Simulation summary

## Al5CuSe8 (C2)
r2SCAN meta-GGA results
remark: signs depend on the cell's orientation
piezoelectric matrix element d34 (strain-charge form): -1.7 pC/N
piezoelectric matrix element d36 (strain-charge form): 0.2 pC/N

## ScLuO3 (P6_3cm)
r2SCAN meta-GGA results
remark: signs depend on the cell's orientation
piezoelectric matrix element d15 (strain-charge form): 0.1 pC/N
piezoelectric matrix element d31 (strain-charge form): 0.5 pC/N
piezoelectric matrix element d33 (strain-charge form): -2.5 pC/N

## Ga3LaBaO7 (Cmm2)
r2SCAN meta-GGA results
remark: signs depend on the cell's orientation
piezoelectric matrix element d15 (strain-charge form): -6.9 pC/N
piezoelectric matrix element d24 (strain-charge form): 15.9 pC/N
piezoelectric matrix element d31 (strain-charge form): -1.0 pC/N
piezoelectric matrix element d32 (strain-charge form): 1.6 pC/N
piezoelectric matrix element d33 (strain-charge form): 1.8 pC/N

## InAgTeSe (I2_12_12_1)
r2SCAN+rVV10 and r2SCAN results
remark: signs depend on the cell's orientation
piezoelectric matrix element d14 (strain-charge form): 10.6 pC/N
piezoelectric matrix element d25 (strain-charge form): 11.8 pC/N
piezoelectric matrix element d36 (strain-charge form): 5.5 pC/N